According to DFT (r2SCAN), niobium nitride in Fm-3m ((110) equi-biaxial tensile straining with free Poisson relaxation perpendicular to the plane) (remark: in r2SCAN the structure is unstable, or nearly so, even before it's strained) has a normal stress σ along the in-plane [001] direction at the highest point of the stress-strain curve (σ > 0 in tension) of 43.8 GPa, a normal stress σ acting in the plane at 90° to [001], at the highest point of the stress-strain curve (σ > 0 in tension) of 73.1 GPa, a shortest Nb–N bond length at peak stress among bonds present in the unstrained crystal of 2.38 Å and a length of the longest original Nb–N bond at the stress maximum of 2.78 Å.

At the DFT (r2SCAN) level, gallium antimonide in F-43m ((100) equi-biaxial tensile straining with free Poisson relaxation perpendicular to the plane) shows a normal stress σ along the in-plane [010] direction at the highest point of the stress-strain curve (σ > 0 in tension) of 7.25 GPa, a normal stress σ acting in the plane at 90° to [010], at the highest point of the stress-strain curve (σ > 0 in tension) of 7.25 GPa, a shortest Ga–Sb bond length at peak stress among bonds present in the unstrained crystal of 2.81 Å and a length of the longest original Ga–Sb bond at the stress maximum of 2.81 Å.